| Formula | System | Functional | Remark | Result |
|---|---|---|---|---|
| La on Zr's site in a stack of monoclinic ZrO2(010) between TiN(001) electrodes | 2.7 Å from the electrode's outer plane at interface 1, at a site bonded to 1 N + 6 O, 9.2×10¹³ per cm² | HSE | one site in one model; a hybrid's energy for a metal is a doubtful reference; not checked against measurements | E_form at the electrode E_F vs. dhcp La and hcp Zr -0.43 eV |
| C on O's site in a stack of amorphous HfO2 and amorphous SiO2 between TiN(001) electrodes with 1.7 more O per nm² | at interface 1 (electrode/amorphous HfO2), 2.1 Å from the electrode's outer plane, bonded to 2 Hf and 1 Ti, 8.6×10¹³ per cm² | r²SCAN | one site in one model; includes a wider rearrangement of the stack; not checked against measurements | formation energy for an electron chemical potential equal to the electrode Fermi level, using graphite and gas-phase O2 molecules as references 7.07 eV |
| O on N's site in a stack of orthorhombic Hf0.5Zr0.5O2 between TiN(111) electrodes with 5.6 more O per nm² | 1.1 Å inside the electrode from interface 1, at a site bonded to 6 Ti, 6.3×10¹³ per cm² | HSE | one site in one model; run without spin; not checked against measurements | formation energy with the electron reservoir at the electrode Fermi level and O2 and N2 molecules as the atomic reservoirs -1.19 eV |
| H on O's site in a stack of monoclinic HfO2(010) between TiN(001) electrodes with 3.7 more O per nm² | 10.0 Å from the electrode's outer plane at interface 1, in the monoclinic HfO2, at a site bonded to 3 Hf, 9.4×10¹³ per cm² | HSE | one site in one model; includes a wider rearrangement of the stack; not checked against measurements | formation energy with the electron reservoir at the electrode Fermi level and H2 and O2 molecules as the atomic reservoirs 4.75 eV |
| oxygen vacancy in W(110)/amorphous HfO2/W(110) capacitor stack | mixed Hf/W site (1 Hf, 3 W), 1.3 Å from the electrode's outermost plane at interface 2, 8.8×10¹³ cm⁻² | r²SCAN | one site in one model; not checked against measurements | E_form (E_F = electrode Fermi level, μ referenced to molecular O2) 4.29 eV; energy cost of moving oxygen from this site to an interstitial site deep in the electrode (negative when favourable) 4.47 eV; reaction energy for moving this site's oxygen atom to the nearer interface (negative = exothermic) -0.64 eV |
| F_O in the Ti3AlC(001)/a-HfO2/Ti3AlC(001) stack | 8.6 angstrom from the electrode's outer atomic plane at interface no. 1, inside non-crystalline HfO2, bonding partners 3 Hf, 7.2×10¹³ per square centimetre | LAK | one site in one model; includes a wider rearrangement of the stack; far spins add noise; not checked against measurements | formation energy with the electron reservoir at the electrode Fermi level and F2 and O2 molecules as the atomic reservoirs 0.36 eV |
| interstitial N in a stack of amorphous HfO2 between Pt(111) electrodes | 0.9 Å from the electrode's outer plane at interface 1, 9.9×10¹³ per cm² | HSE | one site in one model; run without spin; not checked against measurements | E_form (E_F = electrode Fermi level, μ referenced to molecular N2) 0.54 eV |
| Cl_O in the Mo(110)/a-SiO2/Mo(110) stack with 1.8 excess O per nm² | mixed Mo/Si site (2 Mo, 1 Si), 2.0 Å from the electrode's outermost plane at interface 1, 8.9×10¹³ cm⁻² | LAK | one site in one model; the defect moves or rebonds away from this site; includes another atom's leaving its site; includes a wider rearrangement of the stack; not checked against measurements | formation energy with the electron reservoir at the electrode Fermi level and Cl2 and O2 molecules as the atomic reservoirs 1.72 eV |
| interstitial N in a stack of monoclinic HfO2(010) between Mo(110) electrodes with 5.6 more O per nm² | 1.2 Å from the electrode's outer plane at interface 1, 9.4×10¹³ per cm² | r²SCAN | one site in one model; includes another atom's leaving its site; not checked against measurements | E_form (E_F = electrode Fermi level, μ referenced to molecular N2) -1.95 eV |
| interstitial H in a stack of monoclinic HfO2(001) between TaC(001) electrodes | 1.9 Å from the electrode's outer plane at interface 1, 7.5×10¹³ per cm² | r²SCAN | one site in one model; not checked against measurements | E_form (E_F = electrode Fermi level, μ referenced to molecular H2) -0.17 eV |
| oxygen vacancy in Pt(111)/amorphous ZrO2/Pt(111) capacitor stack | mixed Pt/Zr site (1 Pt, 3 Zr), 2.1 Å from the electrode's outermost plane at interface 1, 9.9×10¹³ cm⁻² | GGA-PBEsol | one site in one model; includes a wider rearrangement of the stack; not checked against measurements | E_form (E_F = electrode Fermi level, μ referenced to molecular O2) 1.98 eV; energy cost of moving oxygen from this site to an interstitial site deep in the electrode (negative when favourable) 3.05 eV; reaction energy for moving this site's oxygen atom to the nearer interface (negative = exothermic) 0.41 eV |
| O vacancy in a sandwich of amorphous Ta2O5 between TiN(001) electrodes | 3.9 angstrom from the electrode's outer atomic plane at interface no. 1, inside non-crystalline Ta2O5, bonding partners 2 Ta, 8.6×10¹³ per square centimetre | HSE | one site in one model; not checked against measurements | E_form (E_F = electrode Fermi level, μ referenced to molecular O2) 5.41 eV; scavenging energy of this site's O into the electrode onto an inner N site, the displaced N moving towards or into the interface (negative if favorable) 6.29 eV; ΔE_scav for O from this site into a N vacancy already present in the electrode (< 0 favourable) 1.24 eV; reaction energy for moving this site's oxygen atom to the nearer interface (negative = exothermic) 2.12 eV |
| H_i in W(001)/o-Hf0.5Zr0.5O2/W(001) | 8.1 Å from the electrode's outer plane at interface 1, in the orthorhombic Hf0.5Zr0.5O2, 7.5×10¹³ per cm² | r²SCAN | one site in one model; only one void was searched; not checked against measurements | E_form (E_F = electrode Fermi level, μ referenced to molecular H2) 0.63 eV |
| Ru on Al's site in a stack of amorphous Al2O3 between Ru(0001) electrodes | 2.0 Å from the electrode's outer plane at interface 1, at a site bonded to 3 O + 2 Ru, 10.5×10¹³ per cm² | GGA-PBEsol | one site in one model; not checked against measurements | formation energy at the electrode's Fermi level (against hcp Ru and fcc Al) 4.66 eV |
| interstitial O in a stack of amorphous SiO2 between Ru(0001) electrodes with 1.1 more O per nm² | 1.2 Å from the electrode's outer plane at interface 1, 10.5×10¹³ per cm² | r²SCAN | one site in one model; only metastable here; only one void was searched; not checked against measurements | E_form (E_F = electrode Fermi level, μ referenced to molecular O2) -3.02 eV |
| F on O's site in a stack of amorphous Al2O3 between TaN(001) electrodes | 2.0 Å from the electrode's outer plane at interface 1, at a site bonded to 2 Al + 1 Ta, 8.0×10¹³ per cm² | GGA-PBEsol | one site in one model; not checked against measurements | formation energy with the electron reservoir at the electrode Fermi level and F2 and O2 molecules as the atomic reservoirs 0.95 eV |
| H on O's site in a stack of amorphous Al2O3 between Mo(110) electrodes with 6.2 more O per nm² | 9.1 Å from the electrode's outer plane at interface 1, in the amorphous Al2O3, at a site bonded to 3 Al, 8.9×10¹³ per cm² | r²SCAN | one site in one model; includes a wider rearrangement of the stack; a lone defect's would differ; not checked against measurements | formation energy with the electron reservoir at the electrode Fermi level and H2 and O2 molecules as the atomic reservoirs 6.17 eV |
| Al on Ru's site in a stack of amorphous HfO2 between Ru(0001) electrodes | in the interfacial atomic layer of the electrode at interface 1, 1 Hf and 9 Ru nearest neighbours, areal density 10.5×10¹³ cm⁻² | r²SCAN | one site in one model; not checked against measurements | defect formation energy with E_F at the electrode's Fermi level, referenced to bulk fcc Al and hcp Ru -1.19 eV |
| Al on Ta's site in a stack of amorphous HfO2 between TaN(001) electrodes with 4.8 more O per nm² | in the electrode's outer plane at interface 1, at a site bonded to 5 N + 1 O, 8.0×10¹³ per cm² | LAK | one site in one model; not checked against measurements | formation energy at the electrode's Fermi level (against fcc Al and bcc Ta) -0.53 eV |
| interstitial N in the stack W(110)/amorphous SiO2/W(110), with 1.8 additional O/nm² | 1.3 Å from the outermost electrode layer at interface 1, areal density 8.8×10¹³ cm⁻² | HSE | one site in one model; not checked against measurements | E_form (E_F = electrode Fermi level, μ referenced to molecular N2) -1.56 eV |
| H on O's site in a stack of amorphous SiO2 between TaN(001) electrodes with 4.0 more O per nm² | mixed Si/Ta site (1 Si, 1 Ta), 2.6 Å from the electrode's outermost plane at interface 1, 8.0×10¹³ cm⁻² | HSE | one site in one model; not checked against measurements | formation energy with the electron reservoir at the electrode Fermi level and H2 and O2 molecules as the atomic reservoirs 4.59 eV |